{"formula": "kilchoanite (Ca3O7Si2)", "case": "hole carriers", "xc": "r2SCAN+SOC", "remark": "The holes are so heavy that they may hop rather than move in bands, which the calculation assumes", "peak τ-scaled power factor σS²/τ at 300 K [×10¹⁰ W/(m K² s)]": 5.5}
{"formula": "Ca2ClO4V", "sg": "Pbcm", "case": "substitutional Si impurity at the vanadium site (Si_V), in the growth environment that most promotes this defect", "xc": "r2SCAN with HSE06 band edges", "remark": "further charges may be stable", "formation energy (charge 0, Fermi level at VBM) [eV]": 0.94, "formation energy (charge -1, Fermi level at VBM) [eV]": 2.55}
{"formula": "Au2BaGaZn", "sg": "I-4m2", "xc": "DFT (r2SCAN)", "Au quadrupolar coupling magnitude [MHz]": 138, "maximum gold nuclear quadrupole resonance (NQR) frequency [MHz]": 69.3}
{"formula": "Cs2KS7U2", "sg": "Cmcm", "xc": "r2SCAN+rVV10", "μ_0M_s [T]": 0.032}
{"formula": "AsSe3Te", "sg": "P21/m", "case": "electron carriers", "xc": "r2SCAN+SOC", "remark": "The undoped crystal's own electrons and holes change the coefficient by 10 μV/K or more up to 10²¹ per cm³ at 300 K, up to 10²¹ at 600 K and up to 10²¹ at 900 K, and the second set's often at heavier doping and lower temperature too. Those values, of which some even have their sign reversed, hang on the overlap, and on giving electrons and holes the same relaxation time. r2SCAN can close a real gap. HSE06 gives these bands no gap", "Seebeck coefficient at 600 K and a carrier concentration of 1e+18 cm⁻³ [μV K⁻¹]": 2, "Seebeck coefficient at 600 K and a carrier concentration of 1e+19 cm⁻³ [μV K⁻¹]": 2, "Seebeck coefficient at 600 K and a carrier concentration of 1e+20 cm⁻³ [μV K⁻¹]": 2}
{"formula": "In2HfS3", "sg": "P21/m", "case": "holes", "xc": "HSE06+SOC", "Seebeck coefficient at 600 K and a carrier concentration of 1e+18 cm⁻³ [μV K⁻¹]": -12}
{"formula": "Cr3Pt5", "sg": "Cmmm", "xc": "r2SCAN+SOC", "MAE density [MJ/m³]": 3.20, "magnetocrystalline anisotropy energy [meV per magnetic atom]": 0.78, "anisotropy field [T]": 26, "magnetic hardness parameter": 6.36, "theoretical (BH)_max [kJ/m³]": 20}
{"formula": "In3IrLa8", "sg": "P63mc", "case": "193Ir Mössbauer resonance", "xc": "DFT (r2SCAN)", "ΔEQ(Ir) [mm/s]": 0.08, "main component Vzz of the EFG tensor at Ir [×10²¹ V/m²]": 0.49, "Ir quadrupolar asymmetry parameter ηQ": 0.00}
{"formula": "ZrGeO4", "sg": "I41/a", "case": "Sb on Ge's site, in the growth that favours it most", "xc": "r2SCAN with HSE06 band edges", "remark": "further charges may be stable", "defect formation enthalpy with the Fermi energy at midgap [eV]": 0.68}
{"formula": "Sc6IrZn5", "sg": "Cmmm", "xc": "DFT (r2SCAN)", "main component Vzz of the EFG tensor at Ir [×10²¹ V/m²]": 1.94, "Ir quadrupolar asymmetry parameter ηQ": 0.84, "Ir quadrupolar coupling magnitude [MHz]": 38.2, "maximum iridium nuclear quadrupole resonance (NQR) frequency [MHz]": 21.2}
{"formula": "Ag2AuCl6Pb", "sg": "P-1", "xc": "r2SCAN+rVV10", "Au quadrupolar coupling magnitude [MHz]": 49.6, "maximum gold nuclear quadrupole resonance (NQR) frequency [MHz]": 28.6}
{"formula": "ZnSn2Se4", "sg": "C2", "xc": "r2SCAN+rVV10 shifted to the HSE06 gap", "absorption coefficient at 589 nm from direct transitions [per μm]": 25}
{"formula": "Mn11O21Ta4", "sg": "P-3c1", "xc": "DFT (r2SCAN)", "TN [K]": 113, "MFA critical temperature Tc [K]": 185, "paramagnetic Curie temperature θp [K]": -292}
{"formula": "K2NiF4-type HfO4Sr2", "case": "Hf antisite on the Sr site (HfSr)", "xc": "r2SCAN with HSE06 band edges", "remark": "further charges may be stable; The perfect crystal gains by a distortion that a defect or a carrier set off in another calculation, so it is probably unstable at 0 K, and these numbers are for the undistorted form; From another starting structure this defect rearranged the whole cell, so a lower form exists, its energies are upper limits, and its levels may be wrong", "emission linewidth at 300 K for hole capture by the +1 charge state [eV]": 0.70}
{"formula": "Ir4LaMg8", "sg": "I4/mmm", "xc": "DFT (r2SCAN)", "main component Vzz of the EFG tensor at Ir [×10²¹ V/m²]": -41.4, "Ir quadrupolar asymmetry parameter ηQ": 0.08}
{"formula": "trigonal TiS2(0001) with an orthorhombic SiB3(010) overlayer", "xc": "r2SCAN+rVV10", "interface dipole [eV]": -1.13}